First-principles data

* trigonal ZrSSe in P3m1, sheet, layer number N = 1: HSE06@PBE (remark: doubtful) IP 6.26 eV
* trigonal ordered GaTe0.25Se0.5S0.25 in P3m1: r2SCAN+D3(BJ) a-axis length 3.797 Å, c-axis length 16.19 Å
* monoclinic ordered Sb2S0.5Se0.5Te2 in Pm, sheet, layer number N = 1: PBE+D3(BJ) avg. NN distance rNN 2.894 Å, thickness excluding van der Waals radii 7.319 Å, a-axis length 4.137 Å, cell parameter along the b axis 7.169 Å
* orthorhombic Mo3Al in Immm, (010) surface, film thickness 6.6 Å: DFT-PBEsol avg. NN distance rNN 2.621 Å, film thickness (nucleus to nucleus) 4.411 Å, min. internuclear distance 2.572 Å
* HgZn2SeTe2 in P3m1: DFT-PBE calculated energy band gap 0.00 eV
* tetragonal ScBS3 in I-4m2, (100) surface, film thickness 5.1 Å: DFT-PBEsol (remark: doubtful) work function φ 4.02 eV
* rhombohedral NaNCO in R3m, neutral V_{N} defect, 52-atom simulation cell: DFT-PBE total magnetization of the cell 1 μ_B, maximum local spin moment 0.160 μ_B
* silver subfluoride (Ag2F) in P-3m1, (11-20) surface, 7.4 Å film: revPBE+D3(BJ) (remark: doubtful: it includes the strain energy of another functional's geometry) surface formation energy 1.21 J/m2
* HfZr2N3 in I4/mmm, (001) surface, 13.7 Å film: SevenNet-l3i5 (machine-learned potential) surface formation energy 1.33 J/m2
* alpha-TiNI in Pmmn, sheet, 2-layer slab: PBE+rVV10L calculated energy band gap 0.00 eV
* rhombohedral YAlO3 in R-3c, (11-20) surface, film thickness 7.9 Å: DFT-r2SCAN IP 6.72 eV
* rhombohedral ordered In0.5Ga0.5P0.5Sb0.5 in R3m, neutral V_{Ga} defect, -0.75% biaxial strain in the (0001) plane of the ordered structure, 28-atom supercell, referenced to the pure elements: revTPSS (remark: doubtful: it includes the strain energy of another functional's geometry) formation enthalpy 1.90 eV
* rhombohedral MgZn2O3 in R3, In_{Zn} defect (site 2 of 2), 1 out of 8: DFT-r2SCAN a-axis length 5.705 Å, c-axis length 15.68 Å, avg. dopant–NN distance (4 neighbors) 2.117 Å, volumetric strain based on volume per atom 3.623 %
* Cu2HgI4 in P-42m: DFT-PBE E_form -0.34 eV per atom
* trigonal ordered In0.5Ga0.5P in P3m1, (11-20) surface, film thickness 4.0 Å: HSE06@PBE calculated energy band gap 2.63 eV [experiment: bulk In0.5Ga0.5P (phase not stated): band gap = 1.86 eV (lattice-matched to GaAs; varies with ordering)]
* RuIr in P-6m2, (11-20) surface, 9.6 Å film: rVV10 (remark: doubtful: it includes the strain energy of another functional's geometry) surface formation energy 3.45 J/m2
* cubic Ti4Co7Ge6 in Im-3m, Au_{Co} defect (4-fold site), 14.3% Au doping: DFT-PBE a-axis length 7.775 Å, avg. dopant–NN distance (4 neighbors) 2.549 Å, volumetric strain based on volume per atom 4.660 %
* hexagonal ZrN in P63/mmc, (10-10) surface, film thickness 5.5 Å: DFT-PBEsol avg. NN distance rNN 2.185 Å, film thickness (nucleus to nucleus) 4.044 Å, min. internuclear distance 2.165 Å
* orthorhombic ordered PdSi0.5Ge0.5 in Pmc21: DFT (LDA) mean density of states in a window of roughly ±0.4 eV centred on EF 0.269 states/eV per atom
* tetragonal MnIn2O4 in I41/amd, Br_{O} defect, 1 out of 16: DFT-r2SCAN a-axis length 6.492 Å, c-axis length 9.180 Å, avg. dopant–NN distance (4 neighbors) 2.697 Å, volumetric strain based on volume per atom 5.053 %
* half-Heusler LiCdAs in F-43m: PET-OMAD-S (machine-learned potential) longitudinal sound speed in the polycrystalline material 4.000 km s⁻¹, transverse acoustic velocity vT in polycrystalline form 2.292 km s⁻¹, Debye temperature (elastic) 278.4 K
* orthorhombic Si2N2O in Cmc21, Cl_{O} defect, 1 out of 6: HSE06@PBE calculated largest energy gap near the Fermi level 4.411 eV, calculated E_gap (HOMO-LUMO) 1.121 eV, total magnetization of the cell 1 μ_B, maximum local spin moment 0.167 μ_B
* monoclinic BaCO3 in C2/m, (100) surface, film thickness 13.5 Å: DFT-PBEsol conduction band minimum below the vacuum level 1.41 eV
* trigonal SnSi2Ge3 in P3m1, neutral H_{i} defect, pure-element reservoirs, 48-atom supercell: MS2 (remark: doubtful: it includes the strain energy of another functional's geometry) formation enthalpy 0.94 eV